Computed values

Q: What does transition-state theory on r²SCAN+rVV10 give for the reaction O-H* + Ru(PhEt)(Et-chd) → O-Ru(PhEt)(Et-chd·H)* (Ru(PhEt)(Et-chd) = (1-ethyl-1,4-cyclohexadiene)(ethylbenzene)ruthenium) on a-HfO2 (6.7 OH/nm²) (supercell area 1.19 nm², p_gas = 10 Pa) (remark: this method missed its lab check on sticking probabilities; a lower path may exist; a structure isn't fully relaxed; crowded by its periodic images; one patch of a glass that a learned potential made; the product can fall back, so it assumes a further step that takes 1 s)?
A: The log10 of the net rate per site in s⁻¹ at 150 °C, ignoring competing reactions is -6.7, the log10 of the net rate per site in s⁻¹ at 250 °C, ignoring competing reactions is -8.1, the log10 of the net rate per site in s⁻¹ at 350 °C, ignoring competing reactions is -9.4 and the log10 of the net rate per site in s⁻¹ at 450 °C, ignoring competing reactions is -10.4.

Task: estimate the transition-state theory on optB88-vdW//r²SCAN+rVV10 result for the reaction O-H* + CoCp(CO)2 → O-Co(CO)2* + CpH (CoCp(CO)2 = dicarbonyl(cyclopentadienyl)cobalt) at a full inhibitor layer of bis(dimethylamino)dimethylsilane (bound by SiMe2(NMe2)2 + H* → SiC4H12N* + C2H7N; 0.7 per nm²) on methylated a-SiO2 representing SiOCH, with surface densities of 2.8 nm⁻² for Si-CH3 and 1.4 nm⁻² for OH (supercell area 1.45 nm², p_gas = 10 Pa) (remark: not checked against measurements; one patch of a glass that a learned potential made; the slab may have a lower form; with estimated vibrations).
Answer: log10 of the net rate per site in s⁻¹ at 150 °C, ignoring competing reactions -16.5, log10 of the net rate per site in s⁻¹ at 250 °C, ignoring competing reactions -12.6 and log10 of the net rate per site in s⁻¹ at 350 °C, ignoring competing reactions -10.2

Task: estimate the transition-state theory on rev-vdW-DF2//r²SCAN+rVV10 result for the reaction H2 → H* + H* (on the surface's metal atoms) on W(110) with a (2×1) overlayer of 0.5 ML O in threefold hollow sites (supercell area 1.13 nm², p_gas = 10 Pa) (remark: r2SCAN+rVV10 missed its lab check on barriers; assumes that the H is carried off).
Answer: log10 of the net rate per site in s⁻¹ at 150 °C, ignoring competing reactions 2.5, log10 of the net rate per site in s⁻¹ at 250 °C, ignoring competing reactions 2.8, log10 of the net rate per site in s⁻¹ at 350 °C, ignoring competing reactions 3.0 and log10 of the net rate per site in s⁻¹ at 450 °C, ignoring competing reactions 3.1

Task: estimate the transition-state theory on rev-vdW-DF2//r²SCAN+rVV10 result for the reaction OH* + aniline → NHPh* + H2O on wurtzite CoO(0001) with 5.7 bridging OH per nm² (a model of cobalt's native oxide) (1.40 nm² cell, gas at 10 Pa) (remark: this method missed its lab check on sticking probabilities; includes a rearrangement of the surface; this method nearly closes the oxide's gap).
Answer: log10 of the net rate per site in s⁻¹ at 150 °C, ignoring competing reactions 1.1, log10 of the net rate per site in s⁻¹ at 250 °C, ignoring competing reactions 3.1, log10 of the net rate per site in s⁻¹ at 350 °C, ignoring competing reactions 3.1 and log10 of the net rate per site in s⁻¹ at 450 °C, ignoring competing reactions 3.0

Task: estimate the transition-state theory on optB88-vdW//r²SCAN+rVV10 result for the reaction Si-H* + hexyne → Si-(hexyne·H)* (hexyne = 3-hexyne) on Si(100)-(2×1):H with one H per dimer atom (supercell area 1.18 nm², p_gas = 10 Pa) (remark: r2SCAN+rVV10 missed its lab check on sticking probabilities; a higher saddle may lie on the way; an unconfirmed saddle).
Answer: log10 of the net rate per site in s⁻¹ at 150 °C, ignoring competing reactions -8.9, log10 of the net rate per site in s⁻¹ at 250 °C, ignoring competing reactions -7.4, log10 of the net rate per site in s⁻¹ at 350 °C, ignoring competing reactions -6.3 and log10 of the net rate per site in s⁻¹ at 450 °C, ignoring competing reactions -5.5

Q: What does transition-state theory on rev-vdW-DF2//r²SCAN+rVV10 give for the reaction C6H6N* + H2O → aniline + OH* at a full inhibitor layer of aniline (bound by aniline → C6H6N* + ½ H2; 4.5 per nm²) on bare (100) face of TiN (supercell area 1.78 nm², p_gas = 10 Pa) (remark: r2SCAN+rVV10 missed its lab check on layers' densities and losses)?
A: The log10 of the net rate per site in s⁻¹ at 150 °C, ignoring competing reactions is 1.1, the log10 of the net rate per site in s⁻¹ at 250 °C, ignoring competing reactions is 3.5, the log10 of the net rate per site in s⁻¹ at 350 °C, ignoring competing reactions is 4.0 and the log10 of the net rate per site in s⁻¹ at 450 °C, ignoring competing reactions is 4.2.

Task: estimate the transition-state theory on r²SCAN+rVV10 result for the reaction triazole → C2H2N3* + H* (by N-H scission; triazole = 1,2,4-triazole) on bare Ru(0001) (1.01 nm² cell, gas at 10 Pa) (remark: this method missed its lab check on sticking probabilities; with estimated vibrations).
Answer: log10 of the net rate per site in s⁻¹ at 150 °C, ignoring competing reactions 4.5, log10 of the net rate per site in s⁻¹ at 250 °C, ignoring competing reactions 4.4, log10 of the net rate per site in s⁻¹ at 350 °C, ignoring competing reactions 4.4 and log10 of the net rate per site in s⁻¹ at 450 °C, ignoring competing reactions 4.4

Task: estimate the transition-state theory on HSE06-D3(BJ)//r²SCAN+rVV10 result for the reaction O-[C4H12NSi]* + AlMe2(OiPr) → O-AlMe(OiPr)* + [C4H12NSi]Me (AlMe2(OiPr) = isopropoxodimethylaluminium) at a full inhibitor layer of bis(dimethylamino)dimethylsilane (bound by SiMe2(NMe2)2 + H* → SiC4H12N* + C2H7N; 1.8 per nm²) on amorphous Al2O3 with 7.2 OH per nm² (1.11 nm² cell, gas at 10 Pa) (remark: not checked against measurements; one patch of a glass that a learned potential made; the slab has a lower form; with estimated vibrations).
Answer: log10 of the net rate per site in s⁻¹ at 150 °C, ignoring competing reactions -19.0, log10 of the net rate per site in s⁻¹ at 250 °C, ignoring competing reactions -12.9 and log10 of the net rate per site in s⁻¹ at 350 °C, ignoring competing reactions -10.5

Task: estimate the transition-state theory on HSE06-D3(BJ)//r²SCAN+rVV10 result for the reaction Si-H* + MoOCl4 → Si-Cl* + MoHOCl3 on 4H-SiC(0001) surface with each outermost Si atom capped by a single H (supercell area 0.98 nm², p_gas = 10 Pa) (remark: r2SCAN+rVV10 missed its lab check on sticking probabilities; an electron probably moves on adsorption; on the hexagonally stacked one of this polytype's two terraces; with estimated vibrations).
Answer: log10 of the net rate per site in s⁻¹ at 150 °C, ignoring competing reactions -14.5, log10 of the net rate per site in s⁻¹ at 250 °C, ignoring competing reactions -11.8, log10 of the net rate per site in s⁻¹ at 350 °C, ignoring competing reactions -10.0 and log10 of the net rate per site in s⁻¹ at 450 °C, ignoring competing reactions -8.6

Task: estimate the transition-state theory on optB88-vdW//r²SCAN+rVV10 result for the reaction [C2H4]H* + RuO4 → [C2H4]ORuO2(OH)* at a full inhibitor layer of iodoethane (bound by EtI → C2H5* + I*; 2.7 per nm²) on clean (111) surface of copper (supercell area 1.48 nm², p_gas = 10 Pa) (remark: not checked against measurements; an upper limit; with estimated vibrations).
Answer: log10 of the net rate per site in s⁻¹ at 150 °C, ignoring competing reactions 4.3, log10 of the net rate per site in s⁻¹ at 250 °C, ignoring competing reactions 4.3 and log10 of the net rate per site in s⁻¹ at 350 °C, ignoring competing reactions 4.2

Task: estimate the transition-state theory on ωB97M-V//r²SCAN+rVV10 result for the reaction Ru(CO)3(tmm·H)* + H2 → RuH(CO)3* + tmm·H2 on amorphous Ta2O5 surface with 4.7 OH groups per nm² after Ru(tmm)(CO)3 reacts with O-H* to form O-Ru(CO)3(tmm·H)* (supercell area 1.27 nm², p_gas = 10 Pa) (remark: not checked against measurements; one patch of a glass that a learned potential made; the slab has a lower form; with estimated vibrations).
Answer: log10 of the net rate per site in s⁻¹ at 150 °C, ignoring competing reactions -13.2, log10 of the net rate per site in s⁻¹ at 250 °C, ignoring competing reactions -10.1, log10 of the net rate per site in s⁻¹ at 350 °C, ignoring competing reactions -8.1 and log10 of the net rate per site in s⁻¹ at 450 °C, ignoring competing reactions -6.5

Q: What does transition-state theory on optB88-vdW//r²SCAN+rVV10 give for the reaction MoO2Cl2 → MoO2Cl* + Cl* at a full inhibitor layer of ethanethiol (bound by EtSH → C2H5S* + ½ H2; 5.9 per nm²), less one molecule per cell, on clean (110) surface of molybdenum (supercell area 1.54 nm², p_gas = 10 Pa) (remark: not checked against measurements; from a constrained structure, not a true saddle; the adsorbed precursor is ionized, so this holds only at about one per cell; the rate leaves out the wait in a deeper state, so may be far too fast; the top may be a constrained point on the way into the layer; with estimated vibrations)?
A: The log10 of the net rate per site in s⁻¹ at 250 °C, ignoring competing reactions is 4.2, the log10 of the net rate per site in s⁻¹ at 400 °C, ignoring competing reactions is 4.2 and the log10 of the net rate per site in s⁻¹ at 550 °C, ignoring competing reactions is 4.1.

Q: What does transition-state theory on ωB97M-V//r²SCAN+rVV10 give for the reaction N-H* + Hf(OiPr)4 → N-Hf(OiPr)3* + iPrOH (Hf(OiPr)4 = tetraisopropoxohafnium) on NH2/NH-terminated amorphous Si3N4 (4.3 NH2/nm², 4.3 NH/nm²) (supercell area 2.33 nm², p_gas = 10 Pa) (remark: r2SCAN+rVV10 missed its lab check on sticking probabilities; its edge-sharing tetrahedra may be unusually reactive; one patch of a glass that a learned potential made; the slab has a lower form)?
A: The log10 of the net rate per site in s⁻¹ at 150 °C, ignoring competing reactions is 1.5, the log10 of the net rate per site in s⁻¹ at 250 °C, ignoring competing reactions is 3.7, the log10 of the net rate per site in s⁻¹ at 350 °C, ignoring competing reactions is 3.6 and the log10 of the net rate per site in s⁻¹ at 450 °C, ignoring competing reactions is 2.5.

Q: What does transition-state theory on optB88-vdW//r²SCAN+rVV10 give for the reaction N-H* + RuO4 → N-RuO3(OH)* on AlN(0001) with a mixed 3:1 NH2:NH3 termination, one group on every top Al atom (supercell area 1.00 nm², p_gas = 10 Pa) (remark: r2SCAN+rVV10 missed its lab check on sticking probabilities; the polar slab has an unscreened field; the product can fall back, so it assumes a further step that takes 1 s)?
A: The log10 of the net rate per site in s⁻¹ at 150 °C, ignoring competing reactions is -24.6, the log10 of the net rate per site in s⁻¹ at 250 °C, ignoring competing reactions is -22.4, the log10 of the net rate per site in s⁻¹ at 350 °C, ignoring competing reactions is -20.9 and the log10 of the net rate per site in s⁻¹ at 450 °C, ignoring competing reactions is -19.8.

Q: What does transition-state theory on r²SCAN+rVV10 give for the reaction MoCl5 → MoCl4* + Cl* at a full inhibitor layer of bis(dimethylamino)dimethylsilane (bound by SiMe2(NMe2)2 + H* → SiC4H12N* + C2H7N; 2.0 per nm²), less one molecule per cell, on a-TiO2 (4.1 OH/nm²) (supercell area 1.46 nm², p_gas = 10 Pa) (remark: not checked against measurements; a product has no bond to the surface, and might desorb; from a constrained structure, not a true saddle; one patch of a glass that a learned potential made; the product can fall back, so it assumes a further step that takes 1 s; with estimated vibrations)?
A: The log10 of the net rate per site in s⁻¹ at 250 °C, ignoring competing reactions is 0.7, the log10 of the net rate per site in s⁻¹ at 400 °C, ignoring competing reactions is -1.7 and the log10 of the net rate per site in s⁻¹ at 550 °C, ignoring competing reactions is -3.9.

Q: What does transition-state theory on r²SCAN+rVV10 give for the reaction [C6H6N]* + Hf(NMe2)4 → NMe2* + [C6H6N]Hf(NMe2)3 (Hf(NMe2)4 = tetrakis(dimethylamido)hafnium) at a full inhibitor layer of aniline (bound by aniline → C6H6N* + ½ H2; 4.3 per nm²), less one molecule per cell, on bare NiAl(110) (0.92 nm² cell, gas at 10 Pa) (remark: not checked against measurements; crowded by its periodic images; from a constrained structure, not a true saddle; with estimated vibrations)?
A: The log10 of the net rate per site in s⁻¹ at 150 °C, ignoring competing reactions is -23.1, the log10 of the net rate per site in s⁻¹ at 250 °C, ignoring competing reactions is -20.0 and the log10 of the net rate per site in s⁻¹ at 350 °C, ignoring competing reactions is -17.9.

Q: What does transition-state theory on ωB97M-V//r²SCAN+rVV10 give for the reaction O-H* + HfCl4 → O-HfCl3* + HCl at a full inhibitor layer of ethanol (bound by EtOH + OH* → C2H5O* + H2O; 4.5 per nm²), less one molecule per cell, on hydroxylated m-ZrO2(-111), bridging OH coverage 4.5 nm⁻² (supercell area 1.33 nm², p_gas = 10 Pa) (remark: not checked against measurements; from a constrained structure, not a true saddle; the true top may be higher; with estimated vibrations)?
A: The log10 of the net rate per site in s⁻¹ at 150 °C, ignoring competing reactions is 1.3, the log10 of the net rate per site in s⁻¹ at 250 °C, ignoring competing reactions is 3.7 and the log10 of the net rate per site in s⁻¹ at 350 °C, ignoring competing reactions is 4.1.